{"formula": "tetragonal V5Si3 (100) grown on cubic CaO (100)", "xc": "r2SCAN+rVV10", "minimum interfacial distance [Å]": 2.02, "interface dipole (ID) [eV]": 2.76}
{"formula": "monoclinic Ni3Sn4 (100) grown on tetragonal SrO2 (001)", "xc": "r2SCAN+rVV10", "minimum interfacial distance [Å]": 1.80, "interface dipole (ID) [eV]": 0.686}
{"formula": "fcc Co (100) grown on cubic TaN (100)", "xc": "r2SCAN+rVV10", "ideal work of separation (W_sep) [J m⁻²]": 2.76, "minimum interfacial distance [Å]": 2.26, "contact potential Vc [eV]": 1.29}
{"formula": "Pm-3m RuAl(110) on R-3 Mo3Te4(10-11), fit 2", "xc": "r2SCAN+rVV10", "ideal work of separation (W_sep) [J m⁻²]": 1.72, "minimum interfacial distance [Å]": 2.44, "contact potential Vc [eV]": -0.235}
{"formula": "Fe8Co2Ga", "sg": "C2/m", "case": "(10-1) surface", "xc": "DFT-r2SCAN", "surface energy σ [J m⁻²]": 2.3}
{"formula": "Ba/ZnTe (110)", "xc": "DFT-r2SCAN", "interface energy [J m⁻²]": -3.04}
{"formula": "Im-3m Ta(100) on P212121 BaGeO3(001)", "xc": "r2SCAN+rVV10 with HSE06 band edges", "remark": "this method failed a lab check: a barrier's change between two metals on one substrate", "n-SBH [eV]": 0.0291, "p-SBH [eV]": 5.48}
{"formula": "hexagonal Ti (0001) grown on trigonal Ti6O (10-11), lattice match 2", "xc": "r2SCAN+rVV10", "ideal work of separation (W_sep) [J m⁻²]": 4.18, "minimum interfacial distance [Å]": 2.62, "contact potential Vc [eV]": 1.09}
{"formula": "F-43m GaAs(110) on Cmc21 ZrGeTe4(010)", "xc": "r2SCAN+rVV10", "ideal work of separation (W_sep) [J m⁻²]": 0.345, "minimum interfacial distance [Å]": 2.98, "interface dipole (ID) [eV]": 0.483}
{"formula": "cubic ZnS (110) covered by orthorhombic CuTe (001)", "xc": "r2SCAN+rVV10 with HSE06 band edges", "remark": "this method failed a lab check: a barrier's change between two metals on one substrate", "n-SBH [eV]": 1.43, "p-SBH [eV]": 1.97}
{"formula": "bcc Na (110) grown on cubic LaNi2 (110)", "xc": "r2SCAN+rVV10", "ideal work of separation (W_sep) [J m⁻²]": 0.988, "minimum interfacial distance [Å]": 2.89, "contact potential Vc [eV]": 0.307}
{"formula": "GaAs–In0.1875Al0.0625Ga0.75As0.5P0.5 heterointerface, strained to GaAs (001)", "xc": "HSE06+SOC", "Ec(second layer) - Ec(first layer) [eV]": 0.150, "Ev(first layer) - Ev(second layer) [eV]": 0.235, "computed band gap Eg of the first layer [eV]": 1.30, "computed band gap Eg of the second layer [eV]": 1.69}
{"formula": "Pb on BAs(110)", "xc": "DFT-r2SCAN", "interface energy [J m⁻²]": 1.01}
{"formula": "cubic SrS (100) grown on cubic BaSnO3 (110), lattice match 3", "xc": "r2SCAN+rVV10", "ideal work of separation (W_sep) [J m⁻²]": 0.733, "minimum interfacial distance [Å]": 2.38, "interface dipole (ID) [eV]": -0.514}
{"formula": "cubic TiN (100) grown on defect chalcopyrite ZnIn2Se4 (100)", "xc": "r2SCAN+rVV10", "minimum interfacial distance [Å]": 2.50, "interface dipole (ID) [eV]": -2.78}
{"formula": "I4/mmm In(001) on I4/mcm Ni2B(211), fit 4", "xc": "r2SCAN+rVV10", "ideal work of separation (W_sep) [J m⁻²]": 2.41, "minimum interfacial distance [Å]": 2.50, "contact potential Vc [eV]": -1.28}